DFT results

PET-MAD-S 1.6 (machine-learned potential) predicts that MoNAs [C2/m] has an atomic volume of 14.2 Å^3/atom.

PBEsol predicts that CsRbCa2Sb2 [P4mm] has a GH of 9.44 GPa, a VRH-averaged elastic modulus E of 24.29 GPa, a C11 of 38.45 GPa, a C12 of 5.67 GPa and a C13 of 13.25 GPa.

PBEsol gives BaCu2Si [P6_3/mmc] a bulk modulus B0 of 65 GPa.

PBEsol gives ScNbSe4 [C2/m] a calculated bandgap energy of 0.00 eV.

PBEsol gives WGeSi [I4mm] (remark: without LO-TO splitting) a highest phonon wavenumber at q = 0 (without LO–TO splitting) of 370 cm⁻¹.

r²SCAN gives Nb2TiC3 [Immm] an a-axis lattice constant of 3.137 Å, a b-axis length of 4.433 Å, a lattice constant c of 9.406 Å, a mass density of 6.849 g/cm^3 and an avg. NN distance rNN of 2.199 Å.

r²SCAN gives RbKAuBi [P2_1/m] a lowest q = 0 optical phonon frequency ν_opt (minus sign if imaginary) of 29.41 cm⁻¹.

PBEsol gives In2AuAg [Fm-3m] (remark: doubtful: the cell is unstable against strain in DFT) a C11 of 66.32 GPa, a C12 of 85.08 GPa and a C44 of -8.02 GPa.

HSE06 predicts that Te [R-3] (at 0.5 GPa) has a calculated bandgap energy of 1.27 eV. As measured, Te (hexagonal, P3121) at ambient pressure has a band gap of 0.33 eV.

PET-MAD-S 1.6 (machine-learned potential) gives In2Al3PAs4 [I-4m2] (under +2.4% shear between [001] and [100]) an elastic strain energy of 2.027 meV per atom and a σ_shear of 1.105 GPa.

LDA gives RuRh3 [P4/mmm] a DOS within ~0.2 eV of EF of 1.221 states/eV per atom and an avg. Fermi velocity vF of 4.841 10⁵ m/s.

PBEsol gives CaZnO2 [I4_1/amd] an atomic volume of 11.7 Å^3/atom.

HSE06 gives MgSe [P4_2/mnm] a calculated bandgap energy of 3.61 eV. In experiments on MgSe (zinc blende, F-43m), the band gap is 4.05 eV (300 K).

HSE06 gives V4InGaC2 [P-6m2] a calculated bandgap energy of 0.00 eV.

LC-ωPBE gives MgCd3Te4 [Amm2] a calculated lowest direct band-gap energy E_dir of 6.556 eV.

PET-MAD-S 1.6+D3(BJ) (machine-learned potential) gives Te4Sb3AsCl4 [Cm] an E_form of -0.49 eV/atom.